Q: What does LDA give for Fe2Zn2Ge (P-3m1)?
A: The calculated band gap is 0.00 eV.

Task: estimate the MACE-MPA-0+D3(BJ) (machine-learned potential) result for Tl$_{3}$Ga$_{3}$SeS$_{2}$Te$_{3}$ (P1).
Answer: shear modulus (VRH average) 14.70 GPa, VRH Young's modulus 37.55 GPa and ν (Hill average) 0.277

Task: estimate the PBEsol result for BaAu$_{2}$SnS$_{4}$ (I222) (remark: doubtful).
Answer: static ε$_{r}$ 13.6

Task: estimate the MS2 result for SrZnOTe (Cmc2$_{1}$) (remark: doubtful: it includes the strain energy of another functional's geometry).
Answer: heat of formation -1.64 eV atom⁻¹

Q: What does PBEsol give for LuNiAs (P6$_{3}$/mmc)?
A: The calculated density is 10.19 g/cm3, the mean nearest-neighbor separation is 2.508 Å, the cell length a is 3.970 Å, the c is 7.371 Å and the mean bond length between the Lu site and its 12 nearest neighbours is 2.941 Å.

Task: estimate the r2SCAN result for La2Se2Po (C2/m).
Answer: atomic volume 33.9 Å³/atom

Task: estimate the r2SCAN result for ordered InZr$_{0.5}$Ti$_{0.5}$ (P4mm).
Answer: heat of formation -0.09 eV atom⁻¹

Task: estimate the HSE06 result for Heusler MnPd$_{2}$In (-0.75% biaxial strain in the (001) plane).
Answer: minimum optical phonon frequency ω$_{min}$ at the Γ point (imaginary modes negative) 102.4 1/cm

Task: estimate the LDA result for chalcopyrite magnesium germanium arsenide.
Answer: calculated band gap 0.73 eV

Q: What does BLYP give for ZnLaNi$_{2}$As$_{2}$ (P$\bar{3}$m1)?
A: The atomic volume is 18.3 Å³/atom.

Q: What does r²SCAN+D3(BJ) give for C$_{6}$N$_{6}$O$_{3}$ (P6$_{3}$/m)?
A: The heat of formation is 0.04 eV atom⁻¹.

Task: estimate the SevenNet-l3i5 (machine-learned potential) result for Li2SnGeSeS3 (Cm).
Answer: Debye temperature from elastic constants 219.5 K

Q: What does EAM (force field) give for Ti$_{2}$Al (P6$_{3}$/mmc)?
A: The atomic volume is 18.1 Å³/atom.

Task: estimate the r2SCAN result for BaCu$_{2}$HfTe$_{4}$ (I222) (remark: without LO-TO splitting).
Answer: ω$_{max}$(Γ) 238 1/cm

Task: estimate the HSE06 result for GaAl$_{6}$As$_{5}$Sb$_{2}$ (R3m).
Answer: calculated smallest direct gap 0.963 eV

Task: estimate the r2SCAN result for Ra3SrTe4 (Cmmm) (remark: doubtful).
Answer: electron effective mass 0.39 m_e

Q: What does TM give for PbO$_{2}$ (lead dioxide) (I4/m) (-4.5% uniaxial strain along [110], other dimensions held)?
A: The calculated band gap is 0.68 eV.
In experiments on unstrained PbO2 (β, P42/mnm), the optical gap is 1.7 eV.

Q: What does PBEsol+D3(BJ) give for In5Ga2N7 (I-4m2) (remark: doubtful: it includes the strain energy of another functional's geometry)?
A: The heat of formation is -0.33 eV atom⁻¹.

Q: What does optPBE-vdW give for TaZnAl$_{2}$ (I$\bar{4}$m2) (remark: without LO-TO splitting)?
A: The ω$_{max}$(Γ) is 349 1/cm.

Task: estimate the optB86b-vdW+SOC result for CuC2N2S2 (P-1) (remark: not the ground state).
Answer: magnetization M 0.14 μB/atom

Q: What does PBEsol give for In$_{2}$Al$_{5}$As$_{4}$Bi$_{3}$ (R3m) (on the lattice of In2Al5As4Sb3)?
A: The near-Fermi-level density of states (DOS, window half-width ≈ 0.4 eV) is 0.098 states/eV per atom.

Task: estimate the TASK result for MgHfIr2 (Fm-3m) (on the lattice of MgTiIr2).
Answer: near-Fermi-level density of states (DOS, window half-width ≈ 0.2 eV) 0.047 states/eV per atom

Task: estimate the r2SCAN result for elpasolite K$_{2}$LiAlH$_{6}$ (remark: without LO-TO splitting).
Answer: ω$_{max}$(Γ) 1518 1/cm

Q: What does HSE06 give for LaZr$_{2}$Ga$_{2}$ (I4/mmm)?
A: The calculated band gap is 0.00 eV.

Task: estimate the r2SCAN result for TaMo$_{2}$ (Cmcm).
Answer: room-temperature resistivity 5.6 uOhm cm

Task: estimate the PBEsol result for ZnRh$_{3}$ (P$\bar{6}$m2).
Answer: basal-plane resistivity due to electron-phonon scattering at room temperature 11.60 uOhm cm, phonon-limited electrical resistivity ρ$_{c}$ at room temperature 21.74 uOhm cm, electron-phonon coupling strength λ 0.347 and electron mean free path (EMFP) at room temperature 4.955 nm

Q: What does TM give for ordered Mg$_{0.25}$Zn$_{0.75}$Te (Pmm2) (remark: doubtful: it includes the strain energy of another functional's geometry)?
A: The heat of formation is -0.45 eV atom⁻¹.

Q: What does PBEsol give for ordered Mg$_{0.25}$Cd$_{0.75}$Se (R3m) (on the lattice of MgCd3S4) (remark: without LO-TO splitting)?
A: The ω$_{max}$(Γ) is 345 1/cm.

Q: What does TM give for CaAg2SiSeS3 (P1) (remark: doubtful: it relaxed to a cell whose proportions differ from the given one's by over 8%)?
A: The atomic volume is 21.3 Å³/atom.

Q: What does PET-OMat-S (machine-learned potential) give for MnFe$_{2}$Pt$_{3}$ (P4/mmm) (remark: not the ground state)?
A: The atomic volume is 14.6 Å³/atom.

Task: estimate the HSE06 result for SrMgZrPt$_{2}$ (I$\bar{4}$m2).
Answer: heat of formation -0.87 eV atom⁻¹

Task: estimate the r2SCAN result for cubic antiperovskite Mg$_{3}$NSb (-1.6% biaxial strain in the (001) plane).
Answer: strain energy 4.996 meV per atom and direction-averaged in-plane stress σ$_{ip}$ (positive for tension) -3.104 GPa